According to r2SCAN+rVV10, a freestanding HfO2 membrane with (112) faces and 8 cation layers, derived from the tetragonal P42/nmc polymorph (indices based on a 3.6 × 3.6 × 5.2 Å unit cell, 1×2 in-plane supercell, no adsorbates) (remark: not checked against measurements; it may have no barrier to the lower form; only metastable) has a cation Bader charge averaged over cation layer 1 on both sides (layer 1 = outermost) of 2.58 e, a cation Bader charge averaged over cation layer 2 on both sides (layer 1 = outermost) of 2.63 e, a cation Bader charge averaged over cation layer 3 on both sides (layer 1 = outermost) of 2.68 e and a cation Bader charge averaged over cation layer 4 on both sides (layer 1 = outermost) of 2.67 e. According to r2SCAN+rVV10, a free-standing (001) film of 6 cation layers cut from tetragonal (P42/nmc) Hf0.5Zr0.5O2 (indexed on a 3.6 × 3.6 × 5.2 Å cell, Hf and Zr in alternate planes, with 1 HCl taken up on each face per 26 Å² cell) (remark: not checked against measurements; the film left that phase as it relaxed, and what it became depends on the search) has a cation Bader charge averaged over cation layer 1 on both sides (layer 1 = outermost) of 2.61 e, a cation Bader charge averaged over cation layer 2 on both sides (layer 1 = outermost) of 2.66 e and a cation Bader charge averaged over cation layer 3 on both sides (layer 1 = outermost) of 2.66 e. According to r2SCAN+rVV10, a freestanding ZrO2 membrane with (101) faces and 4 cation layers, derived from the tetragonal P42/nmc polymorph (indices in the a, b, c = 3.6, 3.6, 5.2 Å setting, adsorbate-free) (remark: not checked against measurements) has a cation Bader charge averaged over cation layer 1 on both sides (layer 1 = outermost) of 2.67 e and a cation Bader charge averaged over cation layer 2 on both sides (layer 1 = outermost) of 2.69 e.